Task: estimate the r²SCAN+rVV10 result for antipolar orthorhombic (Pbca) HfO2 (clamped to the polar phase's (111) plane at -3% biaxial strain, in its own lowest orientation).
Answer: ECN of Hf 6.8, d_mean(Hf), bond length 2.111 Å, ECN of O 3.4 and d_mean(O), bond length 2.110 Å

Task: estimate the r²SCAN+rVV10 result for perovskite SrHfO3 with 1 Sc for Hf and 1 Nb for Hf in 8 formula units (lowest arrangement found, stress-free, space group P-1) (remark: not checked against measurements).
Answer: ECoN(Hf) 6, maximum Hf displacement from the ideal position 0.00 Å, average bond length at the Nb sites 1.995 Å, shortest Nb bond length 1.965 Å, ECoN(Nb) 6 and maximum Nb displacement from the ideal position 0.00 Å

Q: What does r²SCAN+rVV10 give for the perovskite phase of SrHfO3 (orthorhombic Pnma, zero stress) (remark: not checked against measurements)?
A: The ECoN(Hf) is 6, the maximum Hf displacement from the ideal position is 0.00 Å and the maximum O displacement from the ideal position is 0.41 Å.

Task: estimate the r²SCAN+rVV10 result for perovskite CaHfO3 ((001) film at -2% biaxial strain, space group P21/m) (remark: not checked against measurements).
Answer: ECoN(Hf) 6, maximum Hf displacement from the ideal position 0.00 Å and maximum O displacement from the ideal position 0.66 Å

Task: estimate the r²SCAN+rVV10 result for Hf0.5Zr0.5O2 with the antipolar Pbca structure (in-plane cell vectors of the polar phase's (001) plane scaled by -3% biaxial strain, own orientation of lowest energy, one special quasi-random Hf16Zr16O64 cell).
Answer: ECN of Hf 6.8, d_mean(Hf), bond length 2.130 Å, ECN of Zr 6.8, d_mean(Zr), bond length 2.141 Å, ECN of O 3.4 and d_mean(O), bond length 2.133 Å

Task: estimate the r²SCAN+rVV10 result for perovskite SrHfO3 with 1 Sc for Hf and 1 Ta for Hf in 8 formula units (lowest arrangement found, stress-free, space group P-1) (remark: not checked against measurements).
Answer: ECoN(Hf) 6, maximum Hf displacement from the ideal position 0.00 Å, average bond length at the Ta sites 1.994 Å, shortest Ta bond length 1.968 Å, ECoN(Ta) 6 and maximum Ta displacement from the ideal position 0.00 Å

Q: What does r²SCAN+rVV10 give for Pca2₁ HfO2 with an uncompensated oxygen-vacancy concentration of 3.12% of the O sublattice ((111)-oriented film, 0% biaxial strain, Hf32O62 supercell)?
A: The ECN of Hf is 6.6, the d_mean(Hf), bond length is 2.128 Å, the ECN of O is 3.4 and the d_mean(O), bond length is 2.127 Å.

Task: estimate the r²SCAN+rVV10 result for a perovskite SrHfO3 supercell of 8 formula units with 1 Sr replaced by Hf and another 1 Sr removed (most stable configuration found, fully relaxed cell, orthorhombic Pmm2) (remark: not checked against measurements).
Answer: ECoN(Hf) 5.9, maximum Hf displacement from the ideal position 0.58 Å and maximum O displacement from the ideal position 0.75 Å